optB88-vdW gives substitutional I on the Se site (ISe) in cesium silver niobium selenide Cs2AgNbSe4 in C2/c (1 in 16) a net spin magnetization integrated over the cell of 1 μB and a largest local spin magnetic moment μ_spin of 0.729 μB.

rev-vdW-DF2 gives an ultrathin sheet of Mo1 S3 Te1 W1 in Pm (2 layers) a valence band maximum below the vacuum level of 6.01 eV.

DD-PBE0+SOC gives trirutile zinc tantalate a calculated maximum bandgap in the neighbourhood of the Fermi energy of 4.781 eV and a calculated occupied-unoccupied gap of 4.781 eV. Experiment gives ZnTa2O6 (Pbcn) a band gap of 4.36 eV.

r2SCAN meta-GGA gives substitutional Y on the Ti site (YTi) in gamma-titanium aluminide (1 in 16) an a-axis length of 2.842 angstrom, a cell length c of 4.079 angstrom, a mean dopant-site bond length (CN = 12) of 2.947 angstrom and a volumetric strain based on volume per atom of 2.594 %.